MgCa4 (P-42_1c) was studied in MEAM (force field), where its elastic constant C44 equals 6.79 GPa, its Poisson's ratio (Hill average) equals 0.344, its longitudinal speed of sound in a polycrystal equals 4.258 km/s, its transverse speed of sound in a polycrystal equals 2.075 km/s and its elastic Debye temperature equals 203.1 K.
A Si_Ga center (4-fold site) in Ga3CuBa2Ge4 (C222) (1 of 9 replaced) was studied in DFT (r2SCAN), where its lattice constant c equals 10.12 Å, its mean distance from the doped site to its 4 nearest neighbours equals 2.592 Å and its change in volume per atom equals -0.087 %.
A neutral F_i center in Cd4Mg2S3Se3 (P2/m) (supercell size: 24 atoms) was studied in DFT (r2SCAN), where its net spin moment of the cell equals 1 μB and its largest spin moment on one atom equals 0.293 μB.
Within hybrid DFT (HSE06), the Ag4ScY(100) surface (Cmmm) (10.2-Å-thick slab) (remark: doubtful: it includes the strain energy of another functional's geometry) is found to have a surface energy of 1.08 J/m2.